Calculated properties

Ag (space group Fm-3m), In-Rh pair (In on Ag's site and Rh on Ag's site), 108-site supercell, 5.05 Å apart, on lattice sites 5.03 Å apart, sharing 2 host neighbours; RPBE on rescaled r2SCAN geometries (remark: the same calculation in r2SCAN missed its lab check on indium's pairs in Cu and Ag; may not be converged with the k-mesh); binding energy (positive if they attract): -0.020 eV
amorphous In-Ga-Zn oxide (In:Ga:Zn = 1:3:6), O atom (bonded to 2 In, 1 Ga and 1 Zn at 1.91 to 2.28 Å), defect-free, quenched sample 1; r2SCAN with semicore states (remark: such values missed their lab check; a learned potential made the glass; the sign means little, as η is near 1); quadrupole coupling C_Q of ¹⁷O: -2.65 MHz
amorphous mixed oxide of indium, gallium and zinc in the atomic proportions 10:1:1, In atom (bonded to 6 O at 2.12 to 2.33 Å), non-defective cell, melt-quench realization 3; r2SCAN with semicore states (remark: such values missed their lab check, which had only other elements; a learned potential made the glass); quadrupole coupling C_Q of ¹¹⁵In: 177 MHz
cleavage of the ReH–O bond in gas-phase Re(O)H; r2SCAN-D4//ωB97X-D3(BJ) (remark: not checked against measurements; includes a large, rough spin-orbit shift; a ground state's spin is unsure); bond dissociation energy at 0 K: 6.85 eV
interstitial O in a non-crystalline In-Ga-Zn mixed oxide (In:Ga:Zn = 4:1:1 by moles of metal), at a site where it rests at charge 0 as a peroxide ion, with O bonded to In at 2.16 Å, In at 2.18 Å, and O bonded to Zn at 2.07 Å, In at 2.32 Å, In at 2.40 Å, Fermi level at the conduction band minimum, against ½O2; DD-PBE0 (remark: a learned potential made the glass; not checked against measurements, and a related check on crystals missed; one site in one model); formation energy (charge 0): 0.71 eV; formation energy (charge -2): -1.78 eV
reaction Al(iPr-amd)(CH3)* → Al(CH3)* + iPr-amd* on Al-terminated θ-CuAl2(001), iPr-amd: N,N'-diisopropylacetamidinate; optB88-vdW//rev-vdW-DF2 (remark: this method puts whole depositions too far uphill); reaction energy (each species adsorbed separately): 0.05 eV
gaseous GeBr2, name: dibromogermylene; B2GP-PLYP-D3(BJ)//ωB97X-D3(BJ); vertical ionization energy: 9.83 eV
Si–O bond-breaking reaction between HF and Si(OH)2F-OH with participation of H3O⁺ under aqueous conditions, 3 more waters included explicitly, 1 mol dm⁻³ etchant with its components already associated, proceeds associatively; ωB97M-V/SMD//B3LYP-D4 (remark: this method missed its lab check; the change with temperature is unreliable); Gibbs energy barrier at 80 °C (largest rise from the reactants or any minimum reached first): 57.0 kJ/mol; log10 of the Eyring rate per bond in s⁻¹ (80 °C, 1 mol/L of preassociated etchant): 4.4
rutile TiO2 with 1 Ge for Ti in 8 formula units, (110) film at 0% biaxial strain, space group C2/m; DFT-PBEsol (remark: not checked against measurements; for one orientation of the dopants); strain energy relative to the stress-free cell: 0.0 meV per formula unit; mean in-plane stress (positive if tensile): 0.0 GPa
dissociative electron attachment to gas-phase MgI(OH) producing MgI⁻ and OH; r2SCAN-D4//ωB97X-D3(BJ) (remark: not checked against measurements); thermochemical threshold energy at 0 K: 2.86 eV
gaseous TiCl(OMe)2⁺, singlet, cation of: chlorodimethoxotitanium; ωB97X-D3(BJ); Hirshfeld charge on the Ti atom: 0.94 e; Hirshfeld charge on the Cl atom: -0.06 e; Hirshfeld charge on each methoxo ligand: 0.06 e
antipolar orthorhombic (Pbca) ZrO2 doped with 6.25 cat.% Mg, charge-compensated by oxygen vacancies on 3.12% of the O sites, 0 GPa, Zr30Mg2O62 quasirandom supercell, single configuration; r2SCAN+rVV10 (remark: not checked against measurements); energy relative to the polar Pca21 phase: -9.0 meV per formula unit